Computed values

compound, symmetry, case, functional, remark, result, experimental value
TaTiCrRu, P4mm, -, MACE-MPA-0 (machine-learned potential), -, formation energy per atom -0.36 eV per atom, -
trigonal InSiTe3, #162, +1.6% equibiaxial strain in (0001), LDA, doubtful: the gap is so narrow that the bands may be crossed or inverted, calculated bandgap 0.12 eV, -
Be2CdZnS4, P3m1, -, PBEsol, -, elastic Debye temperature θD 386.5 K, -
tetragonal Be2S4SeZn3, #119, -, PBEsol, -, static dielectric constant ε0 8.5, -
Ti2Al, I4/mmm, -, PET-OMAD-S (machine-learned potential), -, formation energy per atom -0.26 eV per atom, -
tetragonal CuFeN, #129, at 4 GPa, PBEsol, -, V/N 9.4 Å³ per atom, -
SnHg2Cd2S5, Imm2, -, LDA, -, orientationally averaged effective hole mass (harmonic average) 1.727 m₀, -
tetragonal C3N3Ti5W, #99, cell parameters taken from HfTi5C3N3, PBEsol, -, DOS near EF (about ±0.4 eV) 0.336 states/eV per atom, -
cubic AgAlF6InTl, #216, -, HISS, doubtful, orientationally averaged effective hole mass (harmonic average) 1.644 m₀, -
Ba2TlTaO6, Fm-3m, "+1.6% uniaxial strain along [001], other dimensions held", PBEsol, -, energy relative to the unstrained structure 2.617 meV per atom; longitudinal stress in uniaxial tension (+) or compression (−) 3.437 GPa, -
tetragonal AgAuIn, #129, -, PBEsol, -, minimum optical phonon frequency ω_min at the Γ point (imaginary modes negative) 46.42 cm⁻¹, -
orthorhombic Si8TaTi3, #21, -, SCAN+rVV10, -, formation energy per atom -0.52 eV per atom, -
Mg4IrPdIn2, P-6m2, -, MACE-MPA-0 (machine-learned potential), -, V/N 20.1 Å³ per atom, -
rock-salt MgSe, Fm-3m, +3.6% uniaxial strain along [001], HSE06, -, calculated bandgap 2.42 eV, "unstrained MgSe (zincblende, F-43m): band gap 4.0 eV"
cubic hafnium oxide, #205, -, rSCAN, -, calculated bandgap 3.99 eV, HfO2 (phase not stated): band gap 5.68 eV (approximate value)
trigonal Al2BP3, #156, "ε_[0001] = +2%, uniaxial", PBEsol, -, "minimum optical phonon frequency ω_min at the Γ point (imaginary modes negative) 92.17 cm⁻¹; lattice thermal conductivity at 300 K, averaged over x, y and z 31.53 W m-1 K-1; lattice contribution to the thermal conductivity normal to the c axis at 300 K 31.70 W m-1 K-1; lattice contribution to the c-axis thermal conductivity at 300 K 31.21 W m-1 K-1; average lattice thermal conductivity of the isotopically pure crystal at 300 K 31.67 W m-1 K-1", -